Computed values

Cr3Ru (P4/mmm) by r2SCAN meta-GGA -> ⟨q_Bader⟩(Cr) 0.30 e, ⟨q_Bader⟩(Ru) -0.90 e
FeO3S (#62) by r²SCAN+U -> T_N 21 K, magnetic transition temperature (MFA) 29 K, Weiss constant θ -28 K, bandwidth of the spin-wave dispersion 3.8 meV, maximum magnon propagation speed 1.7 km s⁻¹, minimum magnon velocity v_min 0.97 km s⁻¹